Crystal  Space group  System  Method  Remark  Result
CoPdNi3(11-20) slab  #160  film thickness 5.1 Å  DFT (PBEsol)  -  net spin moment 0.86 μ_B/atom
platinum disulfide  #166  atomically thin sheet, number of layers: 3  HSEsol  -  calculated minimum direct band gap 2.083 eV; mh* (harmonic average over directions) 0.849 m₀
CoPt2(001) slab  #141  film thickness 5.7 Å  DFT (r2SCAN)  -  net spin moment 1.01 μ_B/atom
LaNi3Zn2  #191  neutral La-site vacancy (V_{La}), 36 atoms per supercell, pure elements as reference  DFT (r2SCAN)  -  formation energy 1.76 eV
ScNi2P2  P-3m1  Zr substituting for Sc, 1 in 6  hybrid DFT (HSE06)  -  substitutional energy -0.13 eV
ScRu2Ga2(100) slab  #127  film thickness 14.1 Å  MACE-MPA-0 (machine-learned potential)  -  specific surface energy 1.87 J/m2
RuRh4  R-3m  -  OFR2  doubtful: it includes the strain energy of another functional's geometry  heat of formation 0.01 eV atom⁻¹
TiTaAl4(010) slab  #63  film thickness 6.1 Å  DFT (r2SCAN)  -  electronic density of states near the Fermi level (within about 0.2 eV) 0.449 states/eV per atom
Ca2Ni12P7  #174  Sr incorporated on the Ca sublattice (Sr_{Ca}) (15-fold site), 1 of 4 replaced  hybrid DFT (HSE06)  -  substitutional energy 0.76 eV
NbSe2Cl2  #2  atomically thin sheet, number of layers: 2  r²SCAN+D3(BJ)  -  average electron effective mass 3.38 m₀
MgZnSe2  #156  neutral Zn-site vacancy (V_{Zn}) (site 2 of 3), 36-atom supercell  DFT (PBEsol)  doubtful  net magnetic moment of the simulation cell (spin only) 0.147 μB; maximum atom-resolved spin moment 0.037 μB
LaYSbO2(100) slab  #107  film thickness 5.9 Å  HSE12  -  calculated band gap 0.00 eV